Computed values

Calculations on an In atom (bonded to 5 O; 2.86 Å from the defect) at an O vacancy (charge +2; the missing O was bonded to 1 In and 3 Zn; nearest metals Zn at 2.0 Å, Zn at 2.1 Å, Zn at 2.5 Å, In at 2.8 Å and In at 2.9 Å) in a-In-Zn-O (cation ratio In:Zn = 1:2) with DFT (r2SCAN) (remark: not checked against measurements; a learned potential made the glass; includes a lasting rearrangement of the glass; without the cell's charged background, about 0.2 eV higher per unit of positive charge; with the core hole its sign may differ) yield an In 1s binding energy shift in the initial-state approximation, relative to the In mean in the pristine film of 0.21 eV and an initial-state indium 1s core-electron binding energy minus that of the same atom without the defect of -0.06 eV.

Calculations on the post-reaction complex for the gas-phase ligand metathesis Ti(CH3)2Br2 + Al(CH3)3 → Ti(CH3)3Br + Al(CH3)2Br (S = 0) with ωB97X-D3(BJ) yield a r(Ti–Br) of the scissile bond of 2.68 Å, a Ti-Br Mayer bond order (bond broken by the reaction) of 0.50, a r(Al–C) of the scissile bond of 4.36 Å, an Al-C Mayer bond order (bond broken by the reaction) of 0.00, a Ti–C distance (bond formed in the reaction) of 2.04 Å and a MBO of the Ti–C bond that forms in the reaction of 1.19.

With RPBE on rescaled r²SCAN geometries, we obtain for one fluorine atom introduced into the amorphous Ti42C17N41 structure (one cell, most stable site, distances to neighboring Ti atoms 2.06, 2.10 and 2.20 Å, without ZPE correction) (remark: not checked against measurements; a site's energy may be too low, if the glass itself settled; a cell of the glass isn't fully settled; a most stable site has a host atom moved to another place, and a lower one may have been missed; a learned potential made the glass) an absorption energy per atom at the most stable site relative to F2 gas of -3.89 eV.

Calculations on an O atom (bonded to 3 Ga and 1 Zn; 3.17 Å from the defect) at an O vacancy (charge +2; the missing O was bonded to 1 In and 2 Ga; nearest metals In at 2.4 Å, Ga at 2.4 Å, Zn at 2.7 Å, Zn at 2.8 Å and Zn at 3.0 Å) in amorphous In-Ga-Zn oxide (In:Ga:Zn = 1:2:1) with LAK on r²SCAN geometries (remark: such values missed their lab check; a learned potential made the glass; the sign means little, as η is near 1) yield a C_Q(¹⁷O) of -1.52 MHz.

Calculations on the band of the C-H stretch of CH bonded to two C (4 modes per cell) at the reacting site after the step Si-H* + CoCp2 → Si-C5H5* + CoH(C5H5) on H-passivated Si(100)-2×1 surface made up of H–Si–Si–H dimers (1.2 nm² supercell) with r²SCAN+rVV10 (remark: the product may have lower forms) yield an intensity-weighted harmonic frequency ΣI_iω_i/ΣI_i of 3197 1/cm, an anharmonic vibrational frequency in the Morse approximation of 3071 1/cm and a harmonic frequency with H replaced by D of 2368 1/cm.

Calculations on 1L-ZrS2 on polar 1L-CuGaP2Se6 (ZrS2 on the polar layer's Cu-bearing face, √3×√3 on 1×1 cells twisted by 30°, polar layer strained to fit with its dipole pointing at the interface) with HSE06 on r²SCAN+rVV10 geometries (remark: not checked against measurements) yield a computed E_g of 1.1 eV.

With PBEsol ΔSCF on r²SCAN+rVV10 geometries, we obtain for a Cu atom (in C10H14CuO4; bonded to 2 O and C, and to 3 Cu of the surface) of the adsorbed product of the step Cu(acac)2 → Cu(acac)* + acac* on uncovered (111) face of copper (coverage = 1.14/nm2) (remark: not checked against measurements; the product may have lower forms; less sure for a transition metal in a compound) a core-level Cu 2p3/2 binding-energy shift (relative to Cu bonded to 2 O and 2 C in gaseous Cu(hfac)(vtms), after adding the adsorbate-free surface's work function) of -2.89 eV.

Calculations on the reactant complex of the gas-phase abstraction Ru(CH2CHCH2)2(cod) + OH → Ru(cyclo[CH2CH2CHCHCH2CHCHCH])(CH2CHCH2)2 + H2O (doublet; cod: 1,5-cyclooctadiene) with ωB97X-D3(BJ) yield a r(C–H) of the scissile bond of 1.10 Å, a C-H Mayer bond order (bond broken by the reaction) of 0.93, an O–H distance (bond formed in the reaction) of 2.32 Å and a MBO of the O–H bond that forms in the reaction of 0.02.